Calculations on HfS₂ in space group P-3m1 doped to 6.2×10²⁰ cm⁻³ with V on the Hf sublattice (4.17% of sites) (bulk layered crystal, periodic array of neutral dopants, at the undoped r2SCAN+rVV10 lattice, no spin-orbit coupling) with LAK on r2SCAN+rVV10 geometries (remark: not checked against measurements) yield a calculated average position of the spin-minority impurity-derived gap band with respect to the valence band top of 1.46 eV, a calculated E_min − E_V for the minority-spin impurity band in the band gap of 1.37 eV, a calculated height of the minority-spin in-gap dopant band top above the VB edge of 1.49 eV, a filling fraction of the minority-spin dopant-induced band in the bandgap of 0.0 %, a V character of the minority-spin in-gap impurity band of 69 % and a percentage of the dopant-induced minority-spin band in the gap residing on the atoms next to vanadium of 7 %. Calculations on BAs (F-43m) with O on 3.12% of the As sites (1.1×10²¹ cm⁻³) (periodic array of neutral dopants, at the undoped r2SCAN lattice, site symmetry mm2, no spin-orbit coupling) with r2SCAN (remark: not checked against measurements; another form is close in energy, and other methods may prefer it) yield a calculated average position of the spin-minority impurity-derived gap band with respect to the valence band top of 1.24 eV, a calculated E_min − E_V for the minority-spin impurity band in the band gap of 0.91 eV, a calculated height of the minority-spin in-gap dopant band top above the VB edge of 1.41 eV, a filling fraction of the minority-spin dopant-induced band in the bandgap of 0.0 %, an O character of the minority-spin in-gap impurity band of 5 % and a percentage of the dopant-induced minority-spin band in the gap residing on the atoms next to oxygen of 41 %.